DFT results

PET-MAD-S 1.6 (machine-learned potential) gives AgAu5Sn4Sb4 in P-1, No. 2 (remark: doubtful: a label or description may not fit the structure that was computed) an Au3Sn2Sb2–Ag3Sn2Sb2 mixing energy (C2/m endmembers as reference) of -2.761 meV/atom.
PET-OMat-S (machine-learned potential) gives a neutral interstitial C atom in RuCu4Al10 in I4/mmm, No. 139 (30-atom cell, from the pure elements) a formation energy E_f of 1.32 eV.
GGA-PBEsol gives W substituting for Fe (site 4 of 5) in Fe7Pt3Ni2 in P2/m (1 in 14) an a-axis lattice constant of 5.147 angstrom, a lattice constant b of 3.720 angstrom, a lattice parameter c of 8.146 angstrom, a ⟨dNN⟩ (dopant site, 12-fold coordination) of 2.610 angstrom and a relative change in volume per atom of 0.909 %.
r²SCAN gives CaAg2TeSe4 in Imma, No. 74 a DOS near EF (about ±0.4 eV) of 0.365 states/eV per atom.
rev-vdW-DF2 gives Sc3NiC4 in Immm, No. 71 a DOS near EF (about ±0.4 eV) of 0.328 states/eV per atom.
AM05 gives a neutral Bi monovacancy in HfTiBi in Pnma, No. 62 (24-atom cell) a DOS near EF (about ±0.4 eV) of 0.942 states/eV per atom.
HSE gives a film with its surfaces parallel to the (10-10) planes of Na3Sr3Sb2Bi (about 14 Å thick (on the ordered crystal's own axes), with Ba for the outermost Sr) an ionization potential of 2.60 eV.
r²SCAN predicts that a neutral Al monovacancy (site 1 of 4) in Al3P2As in P-4m2, No. 115 (48-atom cell, from the pure elements) has a formation energy E_f of 5.44 eV.
GGA-PBEsol predicts that ScZrPSe(11-20) in R3m, No. 160 (7.3 Å film) has an electron work function of 3.61 eV.
HSE gives Fe6PdNi5(010) in Cmmm, No. 65 (15.9 Å film) a DOS near EF (about ±0.2 eV) of 0.308 states/eV per atom, a spin polarization near the Fermi level of -28.25 % and a largest atomic spin magnetic moment of 3.389 Bohr magnetons.
MGGAC predicts that CdTe(001) in Pnma, No. 62 (15.3 Å film) has a CBM depth below vacuum of 3.77 eV. In experiments on CdTe (cubic, F-43m), the electron affinity is 4.28 eV.
vdW-DF-C09 predicts that substitutional Bi on the Si site (6-fold site) in ScIr6Si4 in P-6m2, No. 187 (1 in 12) has a DOS near EF (about ±0.4 eV) of 0.376 states/eV per atom.